Simulation summary

* CaCdPH [R-3m]: DFT (PBEsol) (remark: without LO-TO splitting) highest phonon wavenumber at q = 0 (without LO–TO splitting) 1182 cm^-1
* Ru5Ni [P-6m2, No. 187]: HSE06 hybrid DFT formation energy from the elements 0.10 eV/atom
* LuTaN2 [P63/mmc]: r2SCAN meta-GGA lowest optical-branch frequency at the BZ center (negative for an imaginary mode) 86.76 cm^-1
* Sr3GeO5 [P-43m, No. 215], external pressure of 10 GPa: DFT (PBEsol) (remark: without LO-TO splitting) highest phonon wavenumber at q = 0 (without LO–TO splitting) 795 cm^-1
* Ru6AlSi [P4/mmm, No. 123]: DFT (PBEsol) (remark: without LO-TO splitting) highest phonon wavenumber at q = 0 (without LO–TO splitting) 302 cm^-1
* Au5Cd [P-62m]: r2SCAN+SOC V/N 17.7 Å3/atom
* ZrZnAl2 [P4/mmm, No. 123]: DFT (PBEsol) formation energy from the elements -0.50 eV/atom
* La6Al2O [Fm-3m, No. 225]: HSE03 density of electronic states g(E) within roughly 0.2 eV on either side of the Fermi level 0.713 states/eV per atom, G_VRH 26.98 GPa, E_VRH 67.32 GPa, elastic tensor component C11 82.37 GPa, elastic tensor component C12 25.49 GPa, elastic tensor component C44 26.05 GPa